ωB97M(2) with measured sublimation enthalpies run on reaction 1/2 [RhCl(CO)2]2(g) → Rh(s) + 2 CO(g) + Cl(g) (remark: the same calculation in ωB97M-V missed its lab check) finished: ΔrH(298 K) = 3.34 eV
ωB97M-V with measured sublimation enthalpies and rev-vdW-DF2's formation energy of the solid run on the reaction 3 Mo(C6H6)2(g) + SiH3N(CH3)2(g) → Mo3Si(s) + 6 C6H6(g) + CH3NCH2(g) + 2 H2(g) (remark: this method missed its lab check) finished: ΔrH(298 K) = -6.46 eV
CCSD(T) with measured sublimation enthalpies run on the reaction IrCl(CO)3(g) → Ir(s) + 1/2 Cl2(g) + 3 CO(g) finished: ΔrH(298 K) = 2.27 eV
ωB97M(2) with measured sublimation enthalpies and rev-vdW-DF2's formation energy of the solid run on reaction Ru(acac)2(CO)2(g) + 4 [AlH(CH3)2]2(g) → RuAl6(s) + 2 Al(acac)(CH3)2(g) + 2 CO(g) + 4 H2(g) + 12 CH3(g), acac: acetylacetonate (remark: the same calculation in ωB97M-V missed its lab check) finished: ΔrH(298 K) = 18.64 eV
ωB97M-V with measured sublimation enthalpies run on reaction MoCp(CO)2(NO)(g) + 5/2 CH3OH(g) → Mo(s) + CpH(g) + 9/2 HCHO(g) + NO(g) (remark: this method missed its lab check) finished: ΔrH(298 K) = 3.98 eV
ωB97M-V with measured sublimation enthalpies and rev-vdW-DF2's formation energy of the solid run on reaction Co(acac)2(g) + 2 SiH2Cl2(g) → CoSi2(s) + 3 C2H2(g) + 4 CO(g) + 4 H2(g) + 4 HCl(g), acac: acetylacetonate (remark: this method missed its lab check) finished: ΔrH(298 K) = 12.33 eV
CCSD(T) with measured sublimation enthalpies and rev-vdW-DF2's formation energy of the solid run on reaction RhCp(CO)2(g) + 2 Al(C2H5)3(g) → RhAl(s) + AlCp(g) + 6 C2H4(g) + 2 CO(g) + 3 H2(g) finished: ΔrH(298 K) = 3.88 eV
ωB97M(2) with measured sublimation enthalpies and rev-vdW-DF2's formation energy of the solid run on reaction Ni(iPr-amd)2(g) + Si2H6(g) → NiSi2(s) + 2 CH3CH(CH3)NC(CH3)NC(CH3)CH3(g) + 4 H2(g), iPr-amd: N,N'-diisopropylacetamidinate (remark: the same calculation in ωB97M-V missed its lab check) finished: ΔrH(298 K) = -0.72 eV
CCSD(T) with measured sublimation enthalpies run on the reaction Ru(PF3)5(g) + 15 H2O(g) → Ru(s) + 15/2 O2(g) + 5 PH3(g) + 15 HF(g) finished: ΔrH(298 K) = 47.28 eV
ωB97M-V with measured sublimation enthalpies and rev-vdW-DF2's formation energy of the solid run on reaction 2 Rh(acac)3(g) + 15/2 Al(CH3)2Cl(g) → Rh2Al5(s) + 5/2 AlCl3(g) + 6 CH3CHCH2(g) + 6 C2H4(g) + 3/2 C2H2(g) + 12 CO(g) + 12 H2(g), acac: acetylacetonate (remark: this method missed its lab check) finished: ΔrH(298 K) = 17.08 eV
ωB97M(2) with measured sublimation enthalpies and rev-vdW-DF2's formation energy of the solid run on reaction 3 Rh(CH2CHCH2)3(g) + 8 SiH3Cl(g) → Rh3Si4(s) + 9 CH3CHCH2(g) + 4 SiCl2(g) + 15/2 H2(g) (remark: the same calculation in ωB97M-V missed its lab check) finished: ΔrH(298 K) = -5.05 eV
ωB97M-V with measured sublimation enthalpies and rev-vdW-DF2's formation energy of the solid run on the reaction Ta(CH3)3Cl2(g) + 5 Al(CH3)3(g) → Al3Ta(s) + 3/2 Al(CH3)2Cl(g) + 1/2 AlCl(g) + 15 CH3(g) (remark: this method missed its lab check) finished: ΔrH(298 K) = 24.13 eV
ωB97M(2) with measured sublimation enthalpies and rev-vdW-DF2's formation energy of the solid run on reaction 3 IrCp(CO)2(g) + 5 SiH3N(CH3)2(g) → Ir3Si5(s) + 4 CpH(g) + 5 HCN(g) + 6 CO(g) + 31/2 H2(g) (remark: the same calculation in ωB97M-V missed its lab check) finished: ΔrH(298 K) = 10.31 eV
ωB97M(2) with measured sublimation enthalpies and rev-vdW-DF2's formation energy of the solid run on reaction Ru(CO)5(g) + 2 [Al(CH3)2Cl]2(g) → RuAl2(s) + 2 Al(CH3)Cl2(g) + 5 CO(g) + 6 CH3(g) (remark: the same calculation in ωB97M-V missed its lab check) finished: ΔrH(298 K) = 13.83 eV
ωB97M(2) with measured sublimation enthalpies and rev-vdW-DF2's formation energy of the solid run on RuF5(g) + 9/2 SiHCl3(g) → RuSi(s) + 9/4 SiCl4(g) + 5/4 SiF4(g) + 9/2 HCl(g) (remark: the same calculation in ωB97M-V missed its lab check) finished: ΔrH(298 K) = -9.92 eV
ωB97M(2) with measured sublimation enthalpies and rev-vdW-DF2's formation energy of the solid run on reaction WBr5(g) + 9/4 Si2H6(g) → WSi2(s) + 5/2 SiBr2(g) + 27/4 H2(g) (remark: the same calculation in ωB97M-V missed its lab check) finished: ΔrH(298 K) = -1.24 eV
ωB97M-V with measured sublimation enthalpies and rev-vdW-DF2's formation energy of the solid run on reaction 2 Ru(C6H6)(chd)(g) + 9 SiH2Cl2(g) → Ru2Si3(s) + 4 C6H6(g) + 6 SiHCl3(g) + 8 H2(g), chd: 1,3-cyclohexadiene (remark: this method missed its lab check) finished: ΔrH(298 K) = -6.59 eV
ωB97M(2) with measured sublimation enthalpies and rev-vdW-DF2's formation energy of the solid run on the reaction Ni(acac)2(g) + 5 AlH(CH3)2(g) → NiAl3(s) + 2 AlH2(acac)(g) + 2/7 CH2CCHCCH(g) + 29/14 H2(g) + 60/7 CH3(g), acac: acetylacetonate (remark: the same calculation in ωB97M-V missed its lab check) finished: ΔrH(298 K) = 10.56 eV
ωB97M-V with measured sublimation enthalpies and rev-vdW-DF2's formation energy of the solid run on the reaction Sc(N(CH3)2)3(g) + 6 [AlH(CH3)2]2(g) → Al3Sc(s) + 9 Al(CH3)3(g) + 3 HCN(g) + 9 H2(g) (remark: this method missed its lab check) finished: ΔrH(298 K) = 7.05 eV
ωB97M(2) with measured sublimation enthalpies and rev-vdW-DF2's formation energy of the solid run on reaction Co(EtCp)2(g) + 2 Al(CH3)2Cl(g) + 11/2 H2(g) → CoAl(s) + Al(CH3)Cl2(g) + 7 C2H4(g) + 2 CH3(g) + CH4(g) (remark: the same calculation in ωB97M-V missed its lab check) finished: ΔrH(298 K) = 5.28 eV
ωB97M(2) with measured sublimation enthalpies and rev-vdW-DF2's formation energy of the solid run on reaction [Al(N(CH3)2)3]2(g) + Ti(N(CH3)2)2Cl2(g) → TiAl(s) + Al(N(CH3)2)Cl2(g) + 1/2 HN(CH3)2(g) + 13/2 CH3NCH2(g) + 3 H2(g) (remark: the same calculation in ωB97M-V missed its lab check) finished: ΔrH(298 K) = 10.93 eV
CCSD(T) with measured sublimation enthalpies and rev-vdW-DF2's formation energy of the solid run on reaction Ta(CH3)3Cl2(g) + Si2Cl6(g) + 11/2 H2(g) → TaSi2(s) + 3 CH4(g) + 8 HCl(g) finished: ΔrH(298 K) = 1.64 eV
ωB97M-V with measured sublimation enthalpies and rev-vdW-DF2's formation energy of the solid run on reaction Sc(Me-amd)Cp2(g) + Al(N(CH3)2)3(g) → ScAl(s) + 3 CH3NCH2(g) + 6 C2H2(g) + 2 HCN(g) + 4 H2(g), Me-amd: N,N'-dimethylacetamidinate (remark: this method missed its lab check) finished: ΔrH(298 K) = 22.37 eV
CCSD(T) with measured sublimation enthalpies and rev-vdW-DF2's formation energy of the solid run on TiF4(g) + 4 SiH2I2(g) → TiSi2(s) + 2 SiF2(g) + 4 H2(g) + 4 I2(g) finished: ΔrH(298 K) = 6.61 eV
CCSD(T) with measured sublimation enthalpies and rev-vdW-DF2's formation energy of the solid run on the reaction NbF5(g) + 13/4 SiH2Cl2(g) → NbSi2(s) + 5/4 SiF4(g) + 13/2 HCl(g) finished: ΔrH(298 K) = -0.30 eV
ωB97M-V with measured sublimation enthalpies run on reaction Ni(Me-amd)2(g) → Ni(s) + HMe-amd(g) + CH3NC(CH3)NCH2(g), HMe-amd: N,N'-dimethylacetamidine, Me-amd: N,N'-dimethylacetamidinate (remark: this method missed its lab check) finished: ΔrH(298 K) = -0.11 eV
ωB97M(2) with measured sublimation enthalpies and rev-vdW-DF2's formation energy of the solid run on reaction 3 Ir(CH2CHCH2)3(g) + SiH2Cl2(g) → Ir3Si(s) + 9/2 CH3CHCH2(g) + 9/2 CH2CCH2(g) + 2 HCl(g) (remark: the same calculation in ωB97M-V missed its lab check) finished: ΔrH(298 K) = 4.42 eV
CCSD(T) with measured sublimation enthalpies and rev-vdW-DF2's formation energy of the solid run on IrH(PF3)4(g) + AlH(CH3)2(g) → IrAl(s) + 4 PF3(g) + 2 CH4(g) finished: ΔrH(298 K) = -0.88 eV
ωB97M-V with measured sublimation enthalpies and rev-vdW-DF2's formation energy of the solid run on the reaction MoO2Cl2(g) + 3 SiH4(g) → MoSi2(s) + SiCl2(g) + 4 H2(g) + 2 H2O(g) (remark: this method missed its lab check) finished: ΔrH(298 K) = -3.08 eV